crystal  symmetry  case  functional  remark  result
orthorhombic holmium nickel carbide HoNiC2  Amm2  -  r2SCAN  -  bandwidth of hyperbolic dispersion 0.70 eV; CIELAB chroma 10; L* 69.5; a* 3; b* 9; smallest principal plasma frequency ħω_p 1.93 eV
galena (PbS)  Fm-3m  -  r2SCAN with the gap of HSE06, with independent particles  -  film k at 248 nm 2.84; n_film(248 nm) 1.42
La2Zn5Ga3  Ibam  -  r2SCAN  -  bulk modulus B_0 80 GPa
tetragonal Sc-Cd-In compound ScCdIn2  P4/mmm  -  r2SCAN, harmonic  -  r2SCAN wavenumber of the lowest Γ-point optical phonon (negative when imaginary) 84 cm^-1; r2SCAN wavenumber of the highest optical mode at Γ excluding the non-analytical term 204 cm^-1; lowest phonon frequency at cell-doubling wave vectors from r2SCAN (negative values denote imaginary modes) 54 cm^-1; max. imag. phonon freq. (r2SCAN, listed as negative, 0 if none) 0 cm^-1; highest r2SCAN phonon frequency 217 cm^-1; average phonon frequency (r2SCAN) 119 cm^-1
NbMnPd6  P4/mmm  -  r2SCAN  -  maximum on-site magnetic moment 4.23 μB; μ_0M 0.00 T; absolute value of the spin polarization at E_F 0.00 %; energy advantage of parallel spin alignment over the best alternative arrangement -28 meV per magnetic atom
monoclinic LiV(HAsO4)(AsO4)  Pc  -  Boltzmann equation in r2SCAN+U  -  relative contribution of phonon coherences to the lattice thermal conductivity at 300 K (BTE, r2SCAN+U) 25.00 %; average phonon linewidth-to-frequency ratio at 300 K from the Boltzmann transport equation with r2SCAN+U 3.80 %
tetragonal magnesium indium tin nitride MgIn2SnN4(112) surface  I-42m  -  r2SCAN  may be polar  surface energy σ 2.12 J/m²
Sc4OsCl4  C2/c  -  Meep, on r2SCAN with the gap of HSE06  -  wire-grid polarizer extinction ratio at 193 nm 16.2 dB; transmission of the wire grid at 193 nm 33 %
orthorhombic Zn3SeS2  Imm2  -  r2SCAN  -  D_calc 4.56 g/cm3; decomposition energy ΔE_d (compound minus competing phases) 6 meV/atom; cohesion energy 3.07 eV per atom
tetragonal scandium tin oxide Sc3SnO  P4/mbm  temperature: 300  PET-MAD, anharmonic (SCPH), static frequency at 300 K, on a structure that the potential relaxed and DFT didn't  -  lowest static optical phonon frequency at Γ (SCPH, ML potential, 300 K) 161 cm^-1
orthorhombic ZrGe2O6  Pbcn  -  r2SCAN with independent particles and HSE06's gap, at long wavelengths  -  zero-frequency birefringence at the independent-particle level 0.048; n(0) (IPA) 2.02
B20 RuGe  -  -  G0W0 from r2SCAN, with spin-orbit coupling where it matters, averaged at 300 K, over all directions  -  ⟨m_h*⟩ (G₀W₀) 2.348 m0